Simulation summary

We ran PBEsol (partly with r2SCAN force constants) + T-matrix and Boltzmann transport on a Pb atom occupying a Si lattice site (Pb_Si) in 4H-carborundum (4H polytype, hexagonal (h) Si site, neutral, 1e20 defects/cm³, 300 K, relaxation-time approximation) (remark: the same calculation in r2SCAN missed its lab check; from a small supercell, whose images affect the defect strongly) and found that its phonon frequency (below which 50% of the heat is carried) is 6.5 THz and its phonon mean free path (below which 50% of the heat is carried) is 77 nm.